First-principles data

Q: What does HSE06 on r2SCAN geometries give for an O atom (bonded to 1 Ga and 3 Zn at 1.86 to 2.05 Å) in low-density amorphous InGaZnO4 (4.75 g/cm³) (sample 5, generated by quenching, no defect introduced) (remark: such values missed their lab check; a learned potential made the glass)?
A: The ¹⁷O quadrupole coupling constant (C_Q) is -2.90 MHz.